Calculated properties

| compound | case | functional | remark | result |
|---|---|---|---|---|
| OCH3-functionalized α-cristobalite SiO2(101) (4.9 groups/nm²) | C atom (in CH3AlCl; bonded to 3 H and Al) of reacted AlMe2Cl (split into CH3AlCl (on O) and C2H6 (with CH3 from the slab, with no bond to the surface)), adsorption density 0.61 nm⁻² | PBEsol ΔSCF on r2SCAN+rVV10 geometries | not checked against measurements; other products may be lower | C 1s CLS (reference: C bonded to 3 H and Al in AlMe2Cl gas) -1.91 eV |
| amorphous HfO2 surface with OH at an areal density of 6.7 nm⁻² | C atom (bonded to 2 F, and to O and Hf of the surface) of intact adsorbed CF2, adsorption density 0.84 nm⁻² | HSE06 ΔSCF on r2SCAN+rVV10 geometries | not checked against measurements; one small patch, and a learned potential made the glass; partly dissociated, with a bond stretched by over 18%; at best metastable, as a reacted form is lower; a bond of the surface opens | C 1s chemical shift referenced to the carbon atom bonded to 2 F in the free CF2 molecule -5.28 eV |